First-principles data

With RPBE, we obtain for monoclinic ordered Sn₀.₅Si₀.₂₅Ge₀.₂₅O₂ (Pm) (remark: doubtful: it includes the strain energy of another functional's geometry) a formation energy referenced to the Pmn21 phases of SnSiO₄ and SnGeO₄ of 2.857 meV atom⁻¹.